DFT results

At the r2SCAN+U level, ZnFeO2 (P42/mmc) shows a formation energy of -1.53 eV/atom.

At the r2SCANh level, Sm4Si2O7Se3 (I41/amd) shows a static dielectric constant of 16.7.